## α-cristobalite SiO2(101) surface with 4.9 single silanol groups per nm², band of the bend of OH bonded to Si (mixed with the Si-O stretch of OH bonded to Si; motion of the slab's own bonds; one mode per cell) at the reacting site before the step O-H* + Hf(OEt)4 → O-Hf(OEt)3* + EtOH, lateral cell size 1.6 nm²
r2SCAN+rVV10 results
remark: not checked against measurements
absolute IR intensity A per cell (E-field perpendicular to the surface): 2.2 km/mol